crystal & space group & theory & L* value & a* & b* value & C* value in CIELAB color space \\
\hline
BaPd$_{2}$Sb & Pmmn, #59 & r2SCAN+rVV10 & 72 & -6 & 8 & 10 \\
Ge$_{2}$Sb$_{2}$Y$_{5}$ & Cmce, #64 & r2SCAN+rVV10 & 71 & 1 & 6 & 6 \\
N$_{4}$ScTaTi$_{2}$ & P2/m, #10 & r²SCAN & 90 & -4 & 31 & 32 \\
MgPd2Zn2 & P4/mbm & r²SCAN & 80 & -2 & 2 & 3 \\
MgNiRh2C & P4/mmm & r²SCAN & 81 & 1 & 8 & 9 \\
Zr2CuGeSi3 & Cmcm & r²SCAN & 78 & -1 & 1 & 2 \\
BiGaO$_{6}$Pt & P-31c, #163 & r²SCAN & 50 & -1 & -5 & 6 \\
PtAu & R-3m & r²SCAN & 85 & 1 & 5 & 5 \\
AlCaPd$_{4}$Zn$_{2}$ & R-3m, #166 & r²SCAN & 82 & 0.00 & 11 & 11 \\
Ag$_{5}$Ca$_{2}$ & Ibam, #72 & r²SCAN & 90 & -1 & 9 & 9 \\
BaGa$_{2}$MgPd & Imm2, #44 & r²SCAN & 83 & -1 & 9 & 9 \\
Ir$_{2}$RhV & Amm2, #38 & r²SCAN & 86 & 0.00 & -2 & 2 \\
Al$_{2}$NbZr & Pnma, #62 & r²SCAN & 76 & 3 & 1 & 3 \\
AlY$_{3}$ & Immm, #71 & r²SCAN & 78 & -1 & -1 & 1 \\
Ga$_{2}$La$_{2}$Pd$_{3}$Pt & P3m1, #156 & r²SCAN & 70 & 7 & 1 & 8 \\
CaLa6Mg5 & Cmmm & r²SCAN & 82 & 4 & 3 & 6 \\